AlSe (P63mc), sheet, 1 layer; r²SCAN+D3(BJ); cleavage energy: 0.24 J/m^2
monoclinic Hf4S5Se5Zr (Cm, No. 8), 2D sheet, 1 monolayer; MACE-MPA-0+D3(BJ) (machine-learned potential); cleavage energy: 0.44 J/m^2
monoclinic HfTe5 (Cm, No. 8), 2D sheet, 3 monolayers; HSE06+D3; cleavage energy: 0.24 J/m^2
monoclinic F8Ge2Zr (C2/m, No. 12), 2D sheet, 1 monolayer; vdW-DF2; cleavage energy: 0.39 J/m^2